Simulation summary

At the DD-r²SCANH level, Al3O4(OH) [#9] shows a computed VBM–CBM gap of 10.0 eV. According to PBEsol, Sc3GeS2 [#182] has a ΔE_f of -1.6 eV atom⁻¹. According to r2SCAN, CaCuN [#47] has a volume of 15 Å³ per atom. According to HSE06, LuPaO4 [R-3m] has a net magnetic moment μ of 0.0 μB/atom. At the r²SCAN+rVV10 level, Cs2K2PdTe2Cl2 [#65] shows a crystal density of 4.36 g/cm³ and a cohesive energy (E_coh) of 3.26 eV atom⁻¹. According to r²SCAN+D4, the (10-10) surface of CuTe [P3m1] has a surface energy of 0.3 J/m^2. At the HSE06 level, CdZn6O7 [#146] shows a net magnetic moment μ of 0.0 μB/atom. At the PBEsol level, PaCu2Si2 [#139] (compare: elements) shows a GGA-PBEsol atomic volume of 15.30 Å³ per atom, an energy of formation ΔE_f (GGA-PBEsol) of -0.486 eV atom⁻¹ and a maximum atomic moment m_max at the PBEsol level of 0.00 Bohr magnetons. At the r2SCAN level, YMnWO6 [Pna21] shows a shear modulus of elasticity of 88 GPa and an elastic modulus of 225 GPa. At the r2SCAN level, LaPrF6 [P321] shows a crystal density of 6.08 g/cm³ and an E_hull (compound itself excluded from the hull) of 1 meV per atom. At the r2SCAN level, the (101) Be15Tl2Ge15P32 surface [#81] shows a surface energy of 1.0 J/m^2. At the HSE06 level, LiBa2BiSe [#194] shows a computed VBM–CBM gap of 1.2 eV.